DFT results

At the DFT (r2SCAN) level, the (001) facet of tetragonal KLa4AlTi2O12 (P4/mmm, tetragonal) shows a surface energy of 0.29 J m-2.
At the DFT (r2SCAN) level, Co2Pd3Be4 (I4/mmm) shows a modulus of elasticity in shear of 91 GPa and a Young's modulus of 234 GPa.
At the DFT (r2SCAN) level, the (100) facet of cubic TeO3 (tellurium(VI) oxide) (Fd-3m, cubic) (remark: may be polar) shows a surface energy of 0.96 J m-2.
According to DFT (r2SCAN), HfMnZn2 (P63mc) has a mean atomic volume of 15.7 Å³ per atom.
At the revTPSS level, orthorhombic HfMnP (Pnma, orthorhombic) shows a ΔHf of -1.11 eV per atom.
At the r2SCAN+rVV10 level, triclinic BiScO2 (P-1, triclinic) shows a mean atomic volume of 16.5 Å³ per atom.
According to DFT (r2SCAN), trigonal Sr4S3 (P-3m1, trigonal) has a D_calc of 3.34 g/cm³, an E_hull (compound itself excluded from the hull) of 2 meV atom⁻¹, an E_coh of 4.40 eV per atom and a DOS(EF) of 0.13 per eV per atom.
At the DFT (r2SCAN) level, tetragonal SrMn2Co2Al2Ge2 (I4mm, tetragonal) shows a magnetization M of 0.00 μB/atom.
According to r2SCAN+U+rVV10, Bi2CuCoO6 (P1) has a D_calc of 9.00 g/cm³.
According to r2SCAN+rVV10, orthorhombic Tm5Os2Te2 (Cmce, orthorhombic) has a D_calc of 10.99 g/cm³ and a DOS(EF) of 0.33 per eV per atom.
At the DFT (r2SCAN) level, orthorhombic Ca4Ga5Sb10 (Pmc2_1, orthorhombic) (no spin) shows a mean atomic volume of 29.6 Å³ per atom.
According to r2SCAN+rVV10, rhombohedral CuInSn2SiN4 (R3m, rhombohedral) has a D_calc of 5.67 g/cm³, an E_hull (compound itself excluded from the hull) of 340 meV atom⁻¹, an E_coh of 4.24 eV per atom and a DOS(EF) of 0.20 per eV per atom.